Calculated properties

| Formula | System | Functional | Remark | Result |
|---|---|---|---|---|
| methylated amorphous SiO2 (a model of SiOCH), with 2.8 Si-CH3 and 1.4 OH per nm² | tricarbonyl(trimethylenemethane)ruthenium adsorbed on a full inhibitor layer of (dimethylamino)dimethyl(3,3,3-trifluoropropyl)silane (bound by SiMe2(C2H4CF3)(NMe2) + H* → SiC5H10F3* + C2H7N; 0.7 per nm²), 1.45 nm² cell | transition-state theory on ωB97M-V//r²SCAN+rVV10 | not checked against measurements; one patch of a glass that a learned potential made; the slab may have a lower form; with estimated vibrations | Arrhenius E_a for molecular desorption at 250 °C 0.52 eV; log10(k_des/s⁻¹) for molecular desorption at 150 °C 11.3; log10(k_des/s⁻¹) for molecular desorption at 250 °C 12.5 |
| amorphous indium gallium zinc oxide with an atomic ratio of In:Ga:Zn = 1:3:2 | O atom (bonded to 1 In, 1 Ga and 2 Zn; 2.97 Å from the defect) at interstitial H (charge -1; as H on metal; nearest metals In at 1.8 Å, Zn at 2.0 Å, In at 2.8 Å, Ga at 2.9 Å and Zn at 3.2 Å) | r²SCAN | not checked against measurements; a learned potential made the glass; usually not the lowest form at this charge; without the cell's charged background, about 0.2 eV higher per unit of positive charge; with the core hole its sign may differ | O 1s binding energy shift in the initial-state approximation, relative to the O mean in the pristine film -0.06 eV; O 1s binding energy shift without final-state effects, relative to the same atom in the absence of the defect -0.32 eV |
| the reaction IrH(PF3)3* → IrH(PF3)2* + PF3* on Ir(111) | - | harmonic transition-state theory on optB88-vdW//rev-vdW-DF2 | the same calculation in rev-vdW-DF2 missed its lab check on barriers; the saddle is mainly another motion than the bond's breaking | log10 of the forward rate coefficient in s⁻¹ at 200 °C 11.9; log10 of the forward rate coefficient in s⁻¹ at 300 °C 11.9; log10 of the forward rate coefficient in s⁻¹ at 400 °C 12.0; log10 of the reverse rate constant in s⁻¹ at 300 °C, per site at unit coverages 6.8 |
| In–O bond cleavage in In(OH)2(H2O)-OIn(OH)2(H2O) (In2O3 cluster model) by HO2⁻ in aqueous solution with the anion's O–O bond left intact | 3 additional explicit water molecules, 1 M etchant, pathway in which the metal first binds the incoming group | LC-ωPBE-D3(BJ)/SMD//B3LYP-D4 | this method missed its lab check; the metal has fewer neighbors than in many solids, so may react far more easily than its film; the metal may hold too few waters; ωB97M-V's barriers on metals are below measured ones; forms with a further bridge, which can be much lower, were left out | Gibbs energy of activation at 25 °C taken as the largest increase from the reactants or any preceding minimum 37.0 kJ/mol; decadic logarithm of the Eyring–Polanyi rate per bond in s⁻¹ at 25 °C with etchant at 1 mol dm⁻³ 6.3 |